Simulation summary

W3Si2 (P4/mbm), +1% biaxial strain in the (001) plane by DFT-PBEsol -> V/N 14 Å^3/atom
Al4Co2CuRu (I4/mmm) by PET-OMat-S (machine-learned potential) -> bulk modulus B 165 GPa
IrZrSi (P-62m) by r2SCAN+SOC -> V/N 16 Å^3/atom
CrRbS2 (C2/c) by DFT-PBEsol -> net spin moment 0.0 μ_B/atom